Computed values

- ScAgSe2 (R3m), uniaxial [0001] strain of +1.5%: PBEsol volume 23.0 Å³ per atom
- Ga3TeSe2 (Cm), ε_biax = +1% in the (001) plane, all other strains zero: rVV10 (remark: without LO-TO splitting) highest optical phonon frequency at Γ 275 1/cm
- TaVIr2O8 (Immm): SCAN net magnetization 0.05 Bohr magnetons per atom
- NiAs-type PtSn, ε_biax = +1.5% in the (0001) plane, all other strains zero: HISS DOS near E_F (about ±0.2 eV) 0.293 states/eV per atom, Fermi-surface average of v_F 13.10 10⁵ m/s, strain energy 9.374 meV/atom, average in-plane normal stress (+ tensile, − compressive) 4.923 GPa
- Tl2HSCl (P4mm): r2SCAN softest optical mode frequency at q = 0 (negative if unstable) -179.8 1/cm, relative permittivity ε_r (electronic contribution, averaged over directions) 5.406
- Ti3Ir2Ga3 (P-62m): HSE06 softest optical mode frequency at q = 0 (negative if unstable) 106.3 1/cm
- Cs2SICl3Br2 (Fmm2): PBEsol relative permittivity ε_r (electronic contribution, averaged over directions) 4.548, direction-averaged n(0) 2.132
- Cs2NbOCl5 (I4mm): r2SCAN lattice parameter along the a axis 7.139 Å, lattice constant c 10.78 Å, density ρ 3.337 g cm⁻³, ⟨d_NN⟩ 2.550 Å
- Lu3Ag2Al (P-3m1): PET-OMAD-S (machine-learned potential) c44 27.86 GPa, Hill-averaged Poisson ratio 0.324, polycrystalline longitudinal sound velocity 3.456 km s⁻¹, S-wave velocity of the polycrystalline material 1.763 km s⁻¹, Debye temperature from elastic constants 211.2 K
- rubidium tantalate (RbTaO3) (Cmmm): PBEsol (remark: doubtful) reciprocal of the direction-averaged inverse hole effective mass 2.172 m_0
- CsRbTe (F-43m): PET-OMAD-S (machine-learned potential) bulk modulus B_0 12 GPa
- ScAl2B6 (P6/mmm): PBEsol bulk resistivity at room temperature 10.4 uOhm cm
- VAgSi2 (P4/mmm): PBEsol DOS near E_F (about ±0.2 eV) 0.539 states/eV per atom, ħω_p (directional average) 4.076 eV, ab-plane unscreened plasma frequency 4.470 eV, c-axis unscreened plasma energy 3.146 eV, orientation-averaged ρλ product 12.76 10⁻¹⁶ Ω m², basal-plane ρλ 10.38 10⁻¹⁶ Ω m²
- Se5S3 (P1), under 6 GPa: HSE06+D3 theoretical min. direct gap 1.934 eV
- Pb2ZnSe2Te (P-3m1): PBEsol DOS near E_F (about ±0.2 eV) 0.040 states/eV per atom, modulus of rigidity (Hill average) 9.44 GPa, Hill Young's modulus E_H 26.83 GPa, c11 63.41 GPa, c12 55.35 GPa, c13 46.22 GPa
- Zr2Ir3Ga2 (R-3m): r2SCAN volume 17.5 Å³ per atom
- PdBi2 (Cmce): r2SCAN density ρ 11.26 g cm⁻³, ⟨d_NN⟩ 2.787 Å, lattice parameter along the a axis 5.619 Å, b-axis lattice constant 7.367 Å, lattice constant c 7.474 Å, ⟨d_NN⟩ (Bi site, 4-fold coordination) 2.990 Å [measured: PdBi2 (α, C2/m): density = 11.65 g/cm³ (X-ray density)]
- Cs2MgI3Cl (Immm): r²SCAN+D4 theoretical min. direct gap 3.921 eV
- Hf3Zr (Cmmm): HSE06 DOS near E_F (about ±0.2 eV) 1.097 states/eV per atom, Fermi-surface average of v_F 4.809 10⁵ m/s
- TiMo3S5Te3 (P3m1): rVV10 DOS near E_F (about ±0.4 eV) 0.314 states/eV per atom
- Cu2GaBiO6 (R3): PBEsol bulk modulus B_0 144 GPa
- MnAl2 (P4/mmm): r2SCAN formation energy from the elements -0.16 eV/atom
- In3AlNP3 (Cm): r2SCAN (remark: without LO-TO splitting) highest optical phonon frequency at Γ 490 1/cm
- Pt2Al (Cmc21): PBEsol softest optical mode frequency at q = 0 (negative if unstable) 50.49 1/cm